Simulation summary

Al (Fm-3m, No. 225), strained along the (100) plane normal, no lateral cell relaxation by r²SCAN → d(Al–Al) (most elongated Al–Al bond, tensile strain ε = 15%) 3.039 Å, d(Al–Al) (most elongated Al–Al bond, tensile strain ε = 18%) 3.084 Å, d(Al–Al) (most elongated Al–Al bond, tensile strain ε = 21%) 3.130 Å